Computed values

| Formula | Space group | System | Functional | Remark | Result |
|---|---|---|---|---|---|
| rhombohedral Hf2NbMo3 | R-3m, No. 166 | neutral point defect V_Nb, pure-element reservoirs, 24-atom supercell | MACE-MPA-0 (machine-learned potential) | - | formation energy 2.66 eV |
| tetragonal ordered CrTa0.5Nb0.5F6 | I4/mmm, No. 139 | - | PBEsol | - | calculated band gap 0.00 eV |
| tetragonal Hf7C2N5 | I4/mmm, No. 139 | point defect Ti_Hf (site 3 of 4), 7.14% Ti-doped | HSE06 | doubtful | density of states within about 0.4 eV of the Fermi level 0.209 states/eV per atom |
| (110)-oriented orthorhombic RbUAuTe3 surface | Cmcm, No. 63 | d_slab = 4.2 Å | r2SCAN | doubtful: it includes the strain energy of another functional's geometry | surface energy 0.45 J/m2 |